Simulation summary

| formula | case | functional | remark | Zr 3d5/2 CLS relative to the substrate component [eV] |
|---|---|---|---|---|
| ZrO₂(1̄11) (monoclinic, hydroxylated, bridging OH at 4.5 nm⁻²) | surface Zr atom (bonded to 6 O, and to S of the adsorbate; 1.2 Å below the adsorbate-free surface's top heavy atom) beside reacted BuSH (split into C4H9S (on Zr) and H (on O)), adsorbed at an areal density of 0.75/nm² | HSE06 ΔSCF on r²SCAN+rVV10 geometries | its lab check passed, but had no case like this; other products may be lower; less sure for a transition metal in a compound | -0.07 |